With DFT-HSE06, we obtain for a carbon–lanthanum defect pair (C_Al–La_Al) in sapphire (alumina) (charge 0, spin 1/2, about C1 symmetry, nucleus: Al with 6 O at 1.83 to 1.98 Å, 2.67 Å from the atom with the most spin) (remark: the isotropic part lacks core polarization) a ²⁷Al Fermi contact coupling A_iso of 27.4 MHz and a ²⁷Al anisotropic hyperfine constant b (A∥ = a + 2b) of 2.21 MHz.

With DFT-HSE06, we obtain for a sulfur–zinc defect pair (S_N–Zn_Al) in 2H-aluminum nitride (charge +1, spin 1/2, about Cs symmetry, nucleus: Al with 4 N at 1.89 to 1.91 Å, 1.91 Å from the atom with the most spin) (remark: the isotropic part lacks core polarization) a ²⁷Al Fermi contact coupling A_iso of -21.9 MHz and a ²⁷Al anisotropic hyperfine constant b (A∥ = a + 2b) of 0.63 MHz.